Computed values

crystal	case	method	remark	elastic constant C44 [GPa]	elastic constant C55 [GPa]	elastic constant C66 [GPa]
HfO2:(Y,F) in the polar Pca2₁ phase, 6.25% cation-site Y and 3.12% anion-site F	zero external stress, one Hf30Y2O62F2 SQS supercell, one domain, index 1 for the long axis and 3 for the polar axis, pointing along P relative to fluorite	HSE06	not checked against measurements	96	86	127
polar orthorhombic (Pca21) HfO2 with In on 3.12% of the cation sites and Nb on 3.12% of the cation sites	stress-free, one quasi-random Hf30InNbO64 cell, single domain, axis 1 the long one and 3 along the polarization as counted from fluorite	HSE06	not checked against measurements	97	88	132